Computed values

When GeV3O9 (#2) is calculated with r2SCAN+U (remark: the magnetic order is undecided), the net magnetic moment is 0.08 μB per atom.